Simulation summary

Compound	Case	Theory	Remark	Resonant phonon-scattering frequency [THz]
4H-carborundum	substitutional magnesium on the carbon site, Mg_C(k) center in the 4H lattice, relaxed off-site configuration, q = +2, spin state 2S = 2	r2SCAN + T-matrix	not checked against measurements; the defect's scattering is probably a little low; a weak resonance can come from the cell's size; leaves out scattering by the defect's spin or reorientation	3.5